According to SCAN, LaIr2In2 (space group I4/mmm, No. 139) (remark: doubtful: it includes the strain energy of another functional's geometry) has a formation enthalpy of -0.36 eV/atom. According to DFT-r2SCAN, Ba2Cu2Cd2S5 (space group C2/m, No. 12) has a formation enthalpy of -1.27 eV/atom. According to SCAN+rVV10, Rb2PbHfSe4 (space group P2/m, No. 10) has a formation enthalpy of -1.25 eV/atom. At the OFR2 level, Ag2Tl (space group Cmcm, No. 63) shows a formation enthalpy of 0.09 eV/atom. At the SevenNet-0+D3(BJ) (machine-learned potential) level, CdZn3O4 (space group Cm) shows a formation enthalpy of -1.34 eV/atom. At the DFT-PBEsol level, Zr2C3 (space group Cmcm, No. 63) shows a formation enthalpy of -0.14 eV/atom. According to SCAN, BaScIn2O6 (space group R-3, No. 148) (remark: doubtful: it includes the strain energy of another functional's geometry) has a formation enthalpy of -2.28 eV/atom. At the DFT (LDA) level, Mg4SnSe2Te3 (space group R3m, No. 160) (remark: doubtful: it includes the strain energy of another functional's geometry) shows a formation enthalpy of -0.89 eV/atom. At the DFT-HSE06 level, YAgAl (space group P-62m, No. 189) shows a formation enthalpy of -0.46 eV/atom. According to rev-vdW-DF2, VWS3Se (space group R3m) has a formation enthalpy of -0.92 eV/atom. At the DFT-r2SCAN level, Hf6C (space group P-31m, No. 162) shows a formation enthalpy of -0.30 eV/atom. According to DFT-PBEsol, Pu2Pt2Pb (space group P4/mbm, No. 127) has a formation enthalpy of -0.77 eV/atom. According to DFT-HSE06, Sr2RhZnN (space group P4/mmm, No. 123) (remark: doubtful: it includes the strain energy of another functional's geometry) has a formation enthalpy of -0.43 eV/atom. At the DFT-r2SCAN level, PdCu2Al3 (space group P4/mmm, No. 123) shows a formation enthalpy of -0.45 eV/atom. At the DFT-r2SCAN level, ZrNb2Si2C5 (space group P3m1, No. 156) (P3m1-ordered, unlike-pair fraction 30%) shows a formation enthalpy of -0.09 eV/atom. At the DFT-PBEsol level, Ba6MoW3O18 (space group R3, No. 146) shows a formation enthalpy of -2.75 eV/atom. At the PET-OMat-S (machine-learned potential) level, ordered TaAs0.5P0.5 (space group Imm2, No. 44) (Imm2-ordered, unlike-pair fraction 33%) shows a formation enthalpy of -0.71 eV/atom. At the TPSS level, HgBe4SSe4 (space group R3m, No. 160) shows a formation enthalpy of -0.66 eV/atom. At the DFT-PBEsol level, Ba3P2O2S6 (space group P-3m1, No. 164) shows a formation enthalpy of -1.72 eV/atom. At the DFT-HSE06 level, Cs2SrCdSb2 (space group P-4m2, No. 115) shows a formation enthalpy of -0.71 eV/atom. According to BEEF-vdW, Hf4NiGaN2 (space group P-6m2) has a formation enthalpy of -0.99 eV/atom. At the DFT-r2SCAN level, Zr2Ta3Cr (space group R-3m, No. 166) shows a formation enthalpy of 0.08 eV/atom. According to SCAN, LaLuCu2O4 (space group P-3m1, No. 164) has a formation enthalpy of -2.54 eV/atom. At the DFT (LDA) level, PbSnSeTe (space group P3m1) (remark: doubtful: it includes the strain energy of another functional's geometry) shows a formation enthalpy of -0.15 eV/atom.